DFT results

Crystal, Space group, Case, Functional, Remark, ΔEf [eV/atom]
Ag2CuAl2, R3m, -, SevenNet-l3i5 (machine-learned potential), -, -0.02
BaAsF, Cmcm, -, r2SCAN+SOC, doubtful: it includes the strain energy of another functional's geometry, -2.60
Al₄Ga₃B₃P₈As₂, Cm, -, r2SCAN, -, -0.36
Mn₃Ir₂Se₈, C2/m, -, HSE06, not the ground state, -0.52
AlBiO₃, C2/m, -, MS1, doubtful: it includes the strain energy of another functional's geometry, -2.10
CaNiIn4, Cmcm, -, LDA, doubtful: it includes the strain energy of another functional's geometry, -0.35
W₅S₇Se₃, Cm, "two-dimensional structure, 1L", PET-OMat-S+D3(BJ) (machine-learned potential), -, -0.74
NaLiPbGeCl6, R3, -, r2SCAN, -, -1.49
Pd₃NiZn₂, Cmmm, -, HSE06, doubtful: it includes the strain energy of another functional's geometry, -0.58
Cd₄As₅P₃, P1, -, SevenNet-l3i5 (machine-learned potential), -, -0.09
SrIn₅, Cmmm, -, MACE-MPA-0 (machine-learned potential), -, -0.21
NiO₂F, C222₁, -, HSE06, doubtful: it includes the strain energy of another functional's geometry, -0.63
BaAu2GaGe, I-4m2, -, SG4, doubtful: it includes the strain energy of another functional's geometry, -0.53
ScInN₂, P3m1, -, r2SCAN+D3(BJ)-ATM, doubtful: it includes the strain energy of another functional's geometry, -1.05
TiCoGeSi, Pmn21, -, PBEsol, -, -0.48
Ta₂NbSe₆H₃, Cm, -, mBEEF, doubtful: it includes the strain energy of another functional's geometry, -0.68
HfTiCoIn, P4mm, -, r2SCAN, doubtful: it includes the strain energy of another functional's geometry, -0.26
CdIrSn₂, Cmcm, -, vdW-DF-C09, doubtful: it includes the strain energy of another functional's geometry, -0.13
Ta₂NbCN₂, P3m1, -, HSE06, doubtful: it includes the strain energy of another functional's geometry, -0.96
YLuN₂, P3̄m1, -, PBEsol, -, -1.92
Na2AgCl3, I4/mmm, -, r2SCAN, -, -1.60
NbNi₄Al₅, P4/mmm, -, MACE-MPA-0 (machine-learned potential), -, -0.60
La₂RuCo₃, P6₃/mmc, -, PBEsol, -, -0.06
In2Ga3As4Sb, I-4m2, -, PET-MAD-S 1.6+D3(BJ) (machine-learned potential), -, -0.34
Sr₂Pt₂Al₃GaSi₂, C2, -, PBEsol, -, -0.75
RuIrCo₃, Imm2, -, PBEsol, -, 0.09
MgCd₃Zn₂Te₃Se₃, Cm, -, MACE-MPA-0 (machine-learned potential), -, -0.64
LiCu₂Ag₂Zn₄, Immm, -, r2SCAN, -, -0.06
TiCrP₈, C2, -, AM05, doubtful: it includes the strain energy of another functional's geometry, -0.39
VSn3SSe7, Pm, "sheet, 1 layer", LDA, doubtful: it includes the strain energy of another functional's geometry, -0.35
In₃B₂PAs₄, Imm2, -, LDA, doubtful: it includes the strain energy of another functional's geometry, 0.12
Sc₃Cu₃SeS₅, P31m, -, LDA, doubtful: it includes the strain energy of another functional's geometry, -1.35